Calculated properties

monoclinic Ga<sub>2</sub>O<sub>3</sub>, Zr–Be complex (Zr<sub>Ga</sub>–Be<sub>Ga</sub>), energetically preferred configuration in each charge state | DD-r2SCAN (remark: not checked against measurements) | P<sub>min</sub> (q = 0), lowest principal value of the elastic dipole tensor P<sub>ij</sub> (P > 0 for expansion) -2.1 eV | intermediate principal elastic dipole component, charge 0 (sign convention: positive = expansive) 0.1 eV | largest principal value of the elastic dipole tensor in charge state 0 (positive for lattice expansion) 0.6 eV
clean Pt(111), C atom (in C5H5Co; bonded to H, 2 C and Co; one of 5 alike) of the adsorbed product of the step Co(C5H5)(CO)* → Co(C5H5)* + CO* (earlier: CoCp(CO)2 dissociates at its bond to CO), areal coverage of 0.94 per square nanometer | r2SCAN ΔSCF on r2SCAN+rVV10 geometries (remark: its lab check passed, but had no case like this; the program warned about the relaxation's electronic state; the product may have lower forms) | C 1s binding energy (referenced to the Fermi level, calibrated to one measured line) 283.94 eV
ZnO(10-10) (wurtzite, clean surface), surface Zn atom (bonded to 3 O, and to O of the adsorbate; level with the adsorbate-free surface's top heavy atom) beside the adsorbed product of the step AlMe2(OiPr) → AlMe(OiPr)* + Me*, areal coverage of 0.75 per square nanometer | r2SCAN+rVV10 (remark: the product may have lower forms) | minimum Zn–O bond length 1.87 Å | maximum bond distance r<sub>max</sub>(Zn–O) 2.00 Å | bond length between surface Zn and adsorbate O 2.05 Å
Sc- and Mo-codoped o-HfO<sub>2</sub> (Pca2₁), Sc at 12.5% and Mo at 6.25% of the cation sublattice, stress-free cell, one SQS of composition Hf<sub>26</sub>Sc<sub>4</sub>Mo<sub>2</sub>O<sub>64</sub>, uniform +P to -P reversal, polar ↔ spacer layers | r2SCAN+rVV10 | mean displacement of the anion sublattice relative to the cation sublattice 0.525 Å | path-averaged Z* per anion -1.94 e
a regular As-As bond with added NH near the interface of Al2O3 on As-terminated GaAs(001), 1.0 Å into the GaAs from interface 1, the upper As-terminated (001) face of GaAs against Al2O3 | HSE (remark: one site in one model; the passivant doesn't stay bonded at the defect; this method missed its lab check) | isotropic hyperfine coupling constant A<sub>iso</sub> of the 75As nucleus with the most spin density, charge state -1 318.5 MHz
interstitial Ga near the interface of amorphous Al2O3 on amorphous InGaZn4O7, 4.6 Å into the amorphous Al2O3 from interface 2, bonded to 4 O at charge +3, bonded to 1 O at charge +1 | HSE (remark: one site in one model; one charge is only metastable; includes a wider rearrangement of the stack; the defect moves or rebonds away from this site; not converged with the cell's size; its depth differs with its charge; this method missed its lab check) | E<sub>t</sub> − E<sub>v</sub> (+3/+1), a-Al<sub>2</sub>O<sub>3</sub> 3.69 eV | (+3/+1) charge transition level below the CBM of amorphous Al<sub>2</sub>O<sub>3</sub> 1.74 eV
a bilayer of GaSe-type GaInS2 (S-Ga-In-S from the bottom) on PtSe2 midway between AbC AccA and AbC BaaB stacking, sites lettered from the bottom, anions in capitals, strained to a common lattice | HSE06-D3(BJ) on r2SCAN+rVV10 geometries (remark: not checked against measurements; sensitive to the layer spacing, which this method didn't relax) | energy relative to AbC AccA stacking 29.49 meV per unit cell
LaF<sub>3</sub>(0001) facet, ligand transfer F* + Ga(NMe2)3 → NMe2* + GaF(NMe2)2, which hands NMe2 to a top La atom (originally bonded to 9 F), 1.33 nm² supercell | RPBE//r2SCAN+rVV10 (remark: r2SCAN+rVV10 missed its lab check on barriers; a higher saddle may lie on the way; a lower path may exist) | intrinsic activation energy (relative to the adsorbed reactant) 1.53 eV | apparent activation barrier relative to the separated reactants 1.87 eV | E<sub>TS</sub> − E<sub>products</sub>(ads) 0.37 eV | overall activation barrier including product desorption (maximum energy increase from any state to a subsequent one) 1.87 eV
shorted metal-ferroelectric-metal structure of Pca2_1 Hf<sub>0.5</sub>Zr<sub>0.5</sub>O<sub>2</sub>(111) with Ru(0001) as top and bottom electrodes, 6 cation planes thick, ordered alloy, hcp Ru strained to fit the film, abrupt single-domain model, polarization counted from cubic fluorite, with In in place of all the outermost cations and 1/2 O removed for each outermost cation at its top interface, polarized toward the top interface | LDA on r2SCAN+rVV10 geometries (remark: the same calculation in HSE06 missed its lab check) | electron Schottky barrier height with polarization pointing away from the interface 1.57 eV | electron barrier height for polarization directed toward the interface 2.52 eV | φ<sub>Bp</sub> at the interface where P points from the electrode into the film 2.38 eV | Φ<sub>p</sub> (P pointing toward the interface) 1.42 eV
β-Si3N4 [P63/m], Hg on Si's site, charge +1, spin 3/2, about C1 symmetry, nucleus: Si with 4 N at 1.71 to 1.74 Å, 1.74 Å from the atom with the most spin, the higher in isotropic coupling's size of 2 such | DD-PBE0 on HSE06 geometries (remark: the ground state is unsure; the isotropic part lacks core polarization) | ²⁹Si a<sub>iso</sub> 9.77 MHz | ²⁹Si dipolar hyperfine coupling T (A∥ = a<sub>iso</sub> + 2T) -0.13 MHz
Au_Ru in a-Ru<sub>72</sub>B<sub>28</sub>, mean of the per-site values | r²SCAN (remark: not checked against measurements; a learned potential made the glass) | substitutional formation energy referenced to bulk Au and bulk Ru 1.14 eV
Si(100)-(2×1), with one H on each dimer atom, C atom (in C5H7CuO2; bonded to H and 2 C) of the adsorbed product of the step Si-H* + Cu(acac)2 → Si-Cu(acac)* + Hacac, coverage 0.85 per nm² | HSE06 ΔSCF on r2SCAN+rVV10 geometries (remark: its lab check passed, but had no case like this; the product may have lower forms) | C 1s BE (vs. E<sub>vac</sub> of the adsorbate-free surface, one-point calibration to experiment) 288.52 eV
hydroxylated m-HfO<sub>2</sub>(-111) with 2.3 terminal and 2.3 bridging OH groups per nm², band of the C-C stretch of CH bonded to two C and Ru (mixed with the bend of CH bonded to two C and Ru; the higher in wavenumber of 2 such; 2 modes per cell) at the reacting site after the step O-H* + RuCp2 → O-Ru(C5H5)* + CpH, 1.3 nm² surface cell | rev-vdW-DF2 (remark: not checked against measurements; the product may have lower forms) | IR intensity per cell with the field normal to the surface 0.3 km/mol
the reaction W((CH3)3CN)2(N(CH3)2)2(g) + 5 chd(g) → W(s) + 5 cyclo[CH2CH2CH2CH2CHCH](g) + 2 CH3C(CH2)CH3(g) + 4 HCN(g), chd: 1,3-cyclohexadiene | rev-vdW-DF2 (remark: this method missed its lab check, putting depositions too far uphill) | E<sub>elec</sub>(products) − E<sub>elec</sub>(reactants) 2.71 eV | Δ<sub>r</sub>G at 200 °C, p<sub>i</sub> = 1 bar for every gas -1.16 eV | Δ<sub>r</sub>G at 300 °C, p<sub>i</sub> = 1 bar for every gas -1.90 eV | Δ<sub>r</sub>G at 400 °C, p<sub>i</sub> = 1 bar for every gas -2.63 eV
rutile GeO<sub>2</sub> [P4<sub>2</sub>/mnm, #136], Au incorporated on the Ge sublattice, charge +1, atom: Ge with 6 O at 1.85 to 1.90 Å, 3.5 Å from the defect | HSE06 ΔSCF on r2SCAN geometries (remark: such values missed their lab check) | Ge 2p binding energy shift with respect to the pristine bulk 0.30 eV
amorphous In-Ga mixed oxide with a molar In-to-Ga ratio of 3:1, O atom (of a hydroxyl; neighbours In at 2.17 Å (which has 6 O), In at 2.20 Å (6 O); H at 0.972 Å; 0.97 Å from the defect) at interstitial H (charge -1; as a hydroxyl; nearest metals In at 2.4 Å, In at 2.6 Å, In at 2.8 Å, In at 2.8 Å and In at 3.5 Å) | r2SCAN ΔSCF (remark: a learned potential made the glass; it may ionize in a larger cell; metals trap two of the electrons, and in HSE06 such forms are almost never as stable as charge +1; includes a lasting rearrangement of the glass; without the cell's charged background, about 0.2 eV higher per unit of positive charge) | O 1s BE shift vs. mean O BE of the defect-free film 1.39 eV